{"formula": "InGaZnO4", "sg": "P2/m, monoclinic", "case": "pair made of the fluorine interstitial and a hafnium substitutional on indium, Ga/Zn row ordering, q = 0, In site with 6 In–O bonds of 2.17–2.23 Å", "xc": "r²SCAN", "mean Bader charge on 3 O atoms at 3.1 Å from the defect centre [e]": -1.29, "mean Bader charge on 2 O atoms at 3.4 Å from the defect centre [e]": -1.30, "QTAIM charge of a single Ga atom 3.4 Å away from the defect centre [e]": 1.95, "mean Bader charge on 2 O atoms at 4.4 Å from the defect centre [e]": -1.30, "QTAIM charge of a single Ga atom 4.7 Å away from the defect centre [e]": 1.89, "QTAIM charge of a single O atom 4.9 Å away from the defect centre [e]": -1.30}
{"formula": "a-SiO2 with an OH site density of 4.1 sites/nm²", "case": "reaction O-H* + Hf(NMe2)4 → O-Hf(NMe2)3* + HNMe2 (Hf(NMe2)4 = tetrakis(dimethylamido)hafnium) at a full inhibitor layer of HCOOH (bound by HCOOH + OH* → CHO2* + H2O; 4.1 per nm²), less one molecule per cell,, A = 1.45 nm², P = 10 Pa", "xc": "transition-state theory on ωB97M-V//r2SCAN+rVV10", "remark": "not checked against measurements; from a constrained structure, not a true saddle; one patch of a glass that a learned potential made; the slab has a lower form; with estimated vibrations", "Arrhenius parameter Ea for the rate constant from the adsorbed state at 250 °C [eV]": 0.15, "log10[k(250 °C)/s⁻¹] for the adsorbed precursor state reacting": 11.7, "base-10 logarithm of the reverse rate coefficient in s⁻¹ at 250 °C": 0.3, "log10 of the reaction probability per impingement at T = 250 °C": -0.5}
{"formula": "clean MgO(100) slab", "case": "intact adsorbed acetylacetone (enol), surface coverage 0.71 nm⁻²", "xc": "r2SCAN on r2SCAN+rVV10 geometries", "remark": "at best metastable, as a reacted form is lower", "ΔE_vac relative to the adsorbate-free surface [eV]": -0.64}
{"formula": "Cl-covered Si(001)-2×1", "case": "reaction SiH3(g) + Cl* → SiH3Cl(g) (abstraction by a radical) at a surface Ge atom next to Ge, 2.36 nm² cell", "xc": "HSE06-D3(BJ)//r2SCAN+rVV10 with a ωB97M-V cluster correction", "remark": "r2SCAN+rVV10 missed its lab check on barriers; a barrierless path may exist", "forward reaction barrier from the adsorbed state [eV]": 0.02, "ETS − E(separated reactants) [eV]": -0.12, "backward barrier from the adsorbed products [eV]": 1.33, "overall barrier height, largest energy difference between any state and a later, higher one, counting desorption [eV]": 0.31}
{"formula": "orthorhombic Pca2₁ HfO2", "case": "(111) film, -1% biaxial strain, single domain, axis 1 = long axis, axis 3 ∥ P (fluorite reference)", "xc": "r²SCAN", "remark": "not checked against measurements", "elastic constant C11 [GPa]": 423, "elastic constant C22 [GPa]": 428, "elastic constant C33 [GPa]": 416, "elastic constant C23 [GPa]": 141, "elastic constant C13 [GPa]": 127, "elastic constant C12 [GPa]": 166}
{"formula": "the second transition state in the aqueous cleavage of the Si-N bond of Si(OH)3-NH2 (a cluster model of silicon nitride) by acid hydrolysis with H3O⁺", "case": "no further explicit waters, etchant at 1 mol/L, associative path; at this point: Si-N breaks and H transfer", "xc": "ωB97M-V/SMD//B3LYP-D4", "Wiberg bond index (WBI) for the Si-N bond to the departing group": 0.07, "IAO partial charge of the central Si [e]": 1.98, "charge of the departing N atom in the intrinsic atomic orbital basis [e]": -0.86}
{"formula": "diamond cubic Si", "sg": "Fd-3m, cubic", "case": "selenium-vacancy complex, defect charge 0, total spin 1, approximate point group C3v", "xc": "DD-PBE0 on HSE06 geometries", "remark": "such values missed their lab check; the ground state is unsure; not corrected for spin contamination", "DSS [MHz]": 683, "absolute value of the rhombic ZFS parameter E (spin-spin part) [MHz]": 0.00}
{"formula": "clean TiN(100) slab", "case": "F atom (bonded to C; one of 6 alike) of intact adsorbed hexafluoroacetylacetone (enol), surface coverage 0.86 nm⁻²", "xc": "r2SCAN ΔSCF on r2SCAN+rVV10 geometries", "remark": "not checked against measurements; at best metastable, as a reacted form is lower", "core-level F 1s binding-energy shift (relative to F bonded to C in gaseous Hhfac, 1.34 Å from its heavy neighbour, after adding the adsorbate-free surface's work function) [eV]": -3.67, "initial-state part of the F 1s shift (relative to F bonded to C in gaseous Hhfac, 1.34 Å from its heavy neighbour, after adding the adsorbate-free surface's work function) [eV]": -1.75, "final-state (screening) part of the F 1s shift (relative to F bonded to C in gaseous Hhfac, 1.34 Å from its heavy neighbour, after adding the adsorbate-free surface's work function) [eV]": -1.92}